Compound & Symmetry & Method & Remark & Energy of mixing from HfTiTa2Ge2 and ZrTiTa2Ge2 in the I4mm structure [meV/atom] \\
\hline
ordered Hf$_{0.25}$Zr$_{0.25}$Ti$_{0.5}$TaGe & Amm2 & r2SCAN & doubtful: the cell and its end members may not have kept one structure & 0.241 \\